Task: estimate the r2SCAN result for Sn on the In site in ordered InP0.25As0.5Sb0.25 (space group I-42m, #121) (1 in every 16 substituted).
Answer: unit cell dimension a 6.204 Å, cell length c 12.29 Å, ⟨d_NN⟩ (dopant site, 4-fold coordination) 2.709 Å and change in cell volume per atom 0.953 %

Q: What does r2SCAN give for LiTl2FeF6 (space group Fm-3m)?
A: The unit cell dimension a is 8.238 Å.
In experiments on it, a = 8.329 Å (cubic elpasolite, high-pressure form).